Calculated properties

α-cristobalite SiO2(101) surface with 4.9 single silanol groups per nm², band of the O-H stretch of weakly hydrogen-bonded OH bonded to Si (3 modes per cell) at the reacting site before the step O-HfBr3* + H2O → O-HfBr2(OH)* + HBr (earlier: HfBr4 binds at O-H and loses Br as HBr), 1.6 nm² cell
functional: r²SCAN+rVV10
mean length of the stretching bonds: 0.964 Å
Cartesian force constant between the bond's two atoms (along the bond): 48.7 eV/Å²
hydrogen-bond length from H to Br or O: 2.54 Å